Computed values

When Ta(HCl)(NH)* → Ta(NH)* + HCl* on the N-terminated ε-TaN(10-11) surface is calculated with harmonic transition-state theory on optB88-vdW//rev-vdW-DF2 (remark: the same calculation in rev-vdW-DF2 missed its lab check on barriers; a lower path, on which other bonds change too, may exist; a reactant or product has no intact minimum; further bonds break past the saddle), the log10 kf(200 °C) in s⁻¹ is 6.8, the log10 kf(300 °C) in s⁻¹ is 7.9 and the log10 kf(400 °C) in s⁻¹ is 8.7.
When a surface O atom (bonded to 2 Al, and to Ti of the adsorbate; level with the adsorbate-free surface's top heavy atom) beside the adsorbed product of the step O-H* + Ti(OiPr)4 → O-Ti(OiPr)3* + iPrOH on hydroxylated α-Al2O3(0001), with 15.3 bridging OH per nm² (coverage 0.73 per nm²) is calculated with r²SCAN ΔSCF on r²SCAN+rVV10 geometries (remark: its lab check passed, but had no case like this; the product may have lower forms), the O 1s BE (vs. E_vac of the adsorbate-free surface, one-point calibration to experiment) is 533.56 eV, the O 1s BE shift from the substrate signal is -0.69 eV, the ΔBE_initial(O 1s) vs. substrate peak is -0.27 eV and the final-state contribution to the O 1s core-level shift relative to the substrate peak is -0.42 eV.